{"compound": "MgCd2SeTe2", "space_group": "P3m1", "system": "(11-20) slab, thickness t = 4.5 Å", "method": "WC", "conduction band minimum below the vacuum level [eV]": 3.3}
{"compound": "InBiPCl", "space_group": "R3m", "system": "ultrathin sheet, number of layers: 3", "method": "PBE+D3(BJ)", "mean nearest-neighbor separation [angstrom]": 2.799, "height difference Δz between the highest and lowest atoms [angstrom]": 20.21, "average layer-to-layer distance [angstrom]": 7.647}
{"compound": "HfTiMo2O8", "space_group": "P2", "method": "PBEsol", "volume per atom [Å^3/atom]": 13}
{"compound": "NiCuAl2", "space_group": "Imm2", "system": "(100) surface, 6.9 Å film", "method": "PBEsol", "remark": "doubtful", "DOS near EF (about ±0.2 eV) [states/eV per atom]": 0.378}
{"compound": "ordered Hf0.75Zr0.25O2", "space_group": "Pmm2", "system": "neutral Hf vacancy (site 1 of 2), 24-atom supercell, referenced to the pure elements", "method": "r2SCAN", "formation energy [eV]": 17.0}
{"compound": "CoCO3", "space_group": "R-3c", "method": "B3LYP", "remark": "doubtful", "calculated maximum bandgap in the neighbourhood of the Fermi energy [eV]": 4.280}
{"compound": "gray antimony (Sb)", "system": "(11-20) slab, thickness t = 4.4 Å", "method": "revPBE+D3(BJ)", "DOS near EF (about ±0.2 eV) [states/eV per atom]": 0.283}
{"compound": "Hf2TiCN2", "space_group": "P3m1", "system": "Ge dopant on a C site, 1-in-4 replacement", "method": "r2SCAN", "substitution energy [eV]": 4.1}
{"compound": "MgCdSSe", "space_group": "R3m", "system": "As dopant on a S site, 1-in-7 replacement", "method": "r2SCAN", "calculated maximum bandgap in the neighbourhood of the Fermi energy [eV]": 1.258, "calculated HOMO-LUMO gap [eV]": 0.514}
{"compound": "TiZrPTe2", "system": "neutral Te vacancy (next to 1 Ti and 2 Zr) in a sheet, 20 atoms/cell", "method": "PBE", "remark": "doubtful", "work function φ [eV]": 4.8}
{"compound": "KYF4", "space_group": "R-3m", "system": "(11-20) slab, thickness t = 6.0 Å", "method": "PBEsol", "calculated energy band gap [eV]": 6.4}
{"compound": "Mg2SnSiN4", "space_group": "I-4", "method": "PET-OMat-S (machine-learned potential)", "remark": "without LO-TO splitting", "ω_max(Γ) [cm⁻¹]": 745}